DFT results

[PBEsol] VCaRbCl6 (space group #149), neutral vanadium self-interstitial, 27-atom cell: net spin moment of the cell = 11 μB, largest spin moment on one atom = 2.541 μB
[LDA] OsCrTlO6 (space group #149), neutral Cr self-interstitial (Cr_i), 27-atom cell (remark: doubtful: the moment doesn't fit the electron count, so bands are partly filled on this k-mesh): net spin moment of the cell = 8.852 μB, largest spin moment on one atom = 2.540 μB